According to harmonic transition-state theory on rev-vdW-DF2, the surface reaction CH₂N* → CH₂* + N* on the Si-terminated PtSi(011) surface (axes b < a < c) (remark: this method missed its lab check on barriers; the surface itself rearranges; a much lower path may exist) has a log10(k1/s⁻¹), forward step, T = 200 °C of -12.4, a log10(k1/s⁻¹), forward step, T = 300 °C of -8.1 and a log10(k1/s⁻¹), forward step, T = 400 °C of -5.1.
At the LC-ωPBE-D3(BJ)/SMD//B3LYP-D4 level, the aqueous cleavage of the In-As bond of In(OH)2(H2O)-AsH2 (a cluster model of InAs) by water (helped by NH3) (3 further explicit waters, etchant at 1 mol/L, a path on which the metal first binds the new group) (remark: this method missed its lab check; in ωB97M-V/SMD it lies below a neighboring minimum, so is no barrier from that side; includes the metal's uptake of water; the metal may hold too few waters) shows a fourth transition-state free energy with respect to infinitely separated reactants (indium–arsenic bond cleavage, 25 °C) of 30.0 kJ/mol.
According to r²SCAN+rVV10, PH₃/h-BN (freestanding monolayer) (intact molecule, surface coverage 0.74 nm^-2) (remark: not checked against measurements) has an adsorption energy, defined as E(adsorbate/surface) − E(surface) − E(free adsorbate) of -0.19 eV.
According to LDA on PBEsol geometries, site-exchange disorder in IrSi (iridium monosilicide) (space group Pnma, orthorhombic) (LRO parameter 0.76, ordered = 1, random = 0) (remark: the lattice partly rebuilt itself on relaxing; a cell changed shape, which a film might not allow) has a N(EF) of 0.33 states/(eV atom) and an energy per atom relative to the perfect crystal of 0.230 eV atom⁻¹.
According to r²SCAN+rVV10, the ligand transfer F* + HCl → Cl* + HF, which hands Cl to a top Al atom (originally bonded to 4 F and 2 O) on glassy AlOF (1.39 nm^2 surface supercell) (remark: one site of one small amorphous model; the starting site has a lower form) has a bond length of the newly formed Cl–Al bond in the product state of 2.60 Å.
At the rev-vdW-DF2 level, the band of the rock of CH3 bonded to Si (the highest in wavenumber of 3 such; 3 modes per cell) at the reacting site after the step O-H* + SiMe3(NMe2) → O-SiMe3* + HNMe2 on hydroxylated (1̄11) surface of monoclinic HfO₂ with 2.3 terminal OH/nm² and 2.3 bridging OH/nm² (supercell cross-section 1.3 nm²) (remark: not checked against measurements; the product may have lower forms) shows an IR intensity per cell with the field normal to the surface of 5.1 km/mol.
According to scalar-relativistic MP2, an isolated neutral Zn–Kr atom pair (lowest electronic state found, relative to the separated-atom limit) (remark: not checked against measurements) has an energy relative to the separated atoms at R = 2.4 Å of 1.073 eV, an energy relative to the separated atoms at R = 2.6 Å of 0.621 eV, an energy relative to the separated atoms at R = 2.8 Å of 0.348 eV, an energy relative to the separated atoms at R = 3 Å of 0.185 eV, an energy relative to the separated atoms at R = 3.25 Å of 0.073 eV and an energy relative to the separated atoms at R = 3.5 Å of 0.018 eV.
According to PBEsol + Boltzmann transport with a constant relaxation time, Y2AlGe3 (space group Pnma) (r2SCAN structure, axes b < a < c) (remark: the same calculation in r2SCAN missed its lab check on Hall coefficients for a constant mean free path; a component's sign depends on the scattering that is assumed; so anisotropic that a polycrystal's value can lie far from the mean) has an ordinary RH at 295 K (H ∥ a, low-field limit, negative if electron-like) of -6.27 ×10⁻¹⁰ m³/C, an ordinary RH (B ∥ b, B → 0, 295 K) of 0.536 ×10⁻¹⁰ m³/C, an ordinary weak-field Hall coefficient at 295 K with the field along the c axis (negative for electron-like carriers) of 4.25 ×10⁻¹⁰ m³/C and a directionally averaged low-field Hall coefficient R0 at T = 295 K of -0.495 ×10⁻¹⁰ m³/C.
According to HSE06 on r²SCAN+rVV10 geometries, antiparallel bilayer HfS₂ with AbC AcB stacking (in-plane lattice strained -2% along both axes, site letters run upward, cations lowercase and anions uppercase) (remark: not checked against measurements) has a computed energy gap of 1.7 eV.
At the r²SCAN+rVV10 level, a capacitor at V = 0 (film: wurtzite Al₀.₇₅Sc₀.₂₅N (0001), both electrodes: NiSi₂ (111) with Si termination) (8 cation planes thick, ordered alloy with zigzag chains of the rarer cation, fluorite-type NiSi2 strained to fit the film, abrupt single-domain model) (remark: not checked against measurements) shows a principal strain ε_min of the electrode constrained to the film lattice (negative if compressive) of -2.5 % and a maximum principal strain of the electrode matched to the film (tensile positive) of -1.8 %.
According to r²SCAN+rVV10, a substrate-free ZrO₂ film 8 cation layers thick, cut parallel to the (100) plane of the tetragonal P42/nmc crystal (indexed with a = 3.6 Å, b = 3.6 Å, c = 5.2 Å, coverage of 1 HCl per 37 Å² on each surface) (remark: not checked against measurements) has an avg. bond length (cation layer no. 1 from the surface, top/bottom avg.) of 2.139 Å, an avg. bond length (cation layer no. 2 from the surface, top/bottom avg.) of 2.167 Å, an avg. bond length (cation layer no. 3 from the surface, top/bottom avg.) of 2.148 Å and an avg. bond length (cation layer no. 4 from the surface, top/bottom avg.) of 2.155 Å.
According to rev-vdW-DF2, the reaction Ti(cyclo[CCHCHCHCH])(N(CH3)2)3* → Ti(N(CH3)2)3* + cyclo[CCHCHCHCH]* on Si-terminated TiSi(210) (axes b < c < a) (remark: this method missed its lab check) has a forward activation barrier from the adsorbed reactant of 0.95 eV.
At the HSE06 level, a vacancy of N next to interstitial H in wurtzite AlN (space group P63mc) (charge -1, spin 1/2, about C1 symmetry, nucleus: N with 4 Al at 1.85 to 1.94 Å, 4.85 Å from the atom with the most spin) shows a smallest-magnitude principal value of the ¹⁴N hyperfine tensor of 14.6 MHz, a ¹⁴N A-tensor eigenvalue of intermediate magnitude of 14.7 MHz, a ¹⁴N HFC tensor principal value of greatest magnitude of 19.1 MHz and a core polarisation term of the ¹⁴N isotropic HFCC of -1.13 MHz.
According to LAK ΔSCF on r²SCAN geometries, a Zn atom (with a share of the trapped electrons; neighbours O at 1.97, 2.01 and 2.11 Å; nearest metal Ga at 2.57 Å; 3.63 Å from the defect) at interstitial H (charge -1; as a hydroxyl; nearest metals Zn at 2.4 Å, Zn at 2.5 Å, In at 2.7 Å, Zn at 2.8 Å and Zn at 3.3 Å) in non-crystalline In–Ga–Zn oxide with [In]:[Ga]:[Zn] = 1:1:2 (remark: not checked against measurements; a learned potential made the glass; metals trap two of the electrons, and in HSE06 such forms are almost never as stable as charge +1; includes a lasting rearrangement of the glass; without the cell's charged background, about 0.2 eV higher per unit of positive charge) has a Zn 2p core-level binding energy shift relative to the Zn average in the defect-free film of 0.06 eV.
At the LDA level, (Zn, Zr)-codoped w-GaN with Zn on 12.5% and Zr on 12.5% of cation sites (relaxed lattice parameters and positions (zero stress), one Ga₃₆Zn₆Zr₆N₄₈ SQS, no configurational averaging) (remark: not checked against measurements) shows a kt² of 8.6 %.
According to r²SCAN, an O atom (bonded to 1 In, 1 Ga and 2 Zn; to 1 In and 2 Zn without the defect; 3.73 Å from the defect) at interstitial H (charge -1; as H on metal; nearest metals In at 1.8 Å, Zn at 1.9 Å, Zn at 1.9 Å, Zn at 2.3 Å and Ga at 3.2 Å) in non-crystalline In–Ga–Zn oxide with [In]:[Ga]:[Zn] = 2:1:1 (remark: such values missed their lab check; a learned potential made the glass; usually not the lowest form at this charge) has a C_Q(¹⁷O) of 2.99 MHz and a ηQ of 0.79.